When C2N2Se (Pbca, No. 61) (on the lattice of C2N2S) is calculated with N12, the calculated minimum direct energy gap is 3.322 eV.

When In2ScAl5N8 (Cm) is calculated with r2SCAN, the me* is 0.28 m0.

We ran MACE-MPA-0 (machine-learned potential) on LaCu2BiO2Se2 (P4mm, No. 99) and found that its elastic constant C11 is 128.4 GPa, its elastic constant C12 is 45.12 GPa, its elastic constant C13 is 50.73 GPa, its elastic constant C33 is 86.21 GPa and its elastic constant C44 is -8.92 GPa.

When Y4Bi2Se9 (P-1, No. 2) is calculated with MACE-MPA-0+D3(BJ) (machine-learned potential), the B0 is 29 GPa.

When Al4Si3GeO14 (R-3m, No. 166) is calculated with r2SCAN, the formation energy is -2.75 eV per atom.

When MoTlF6 (Fm-3m, No. 225) is calculated with r2SCAN, the average volume per atom is 25.5 Å³/atom.

When Ag2MgZrSeS3 (Pm, No. 6) is calculated with PBEsol, the formation energy is -0.90 eV per atom.

We ran HSE06 on InSb (Pmna) (-1.5% uniaxial strain along [001]) and found that its electronic density of states near the Fermi level (within about 0.4 eV) is 0.440 states/eV per atom and its uniaxial stress (+ tensile, − compressive) is -0.946 GPa.

When ordered Ga0.8Al0.2P (I-4m2, No. 119) (at 1.5 GPa) is calculated with DD-r2SCANH, the calculated minimum direct energy gap is 2.307 eV and the optical transition energy (median) is 5.531 eV.

When MgIn2SnO6 (P-6m2, No. 187) is calculated with SG4, the average volume per atom is 12.7 Å³/atom.

We ran LDA on I2Br (C2) and found that its calculated bandgap energy is 0.99 eV.

We ran PBEsol on Y4Zn3Ga (R-3m, No. 166) and found that its average volume per atom is 21.9 Å³/atom.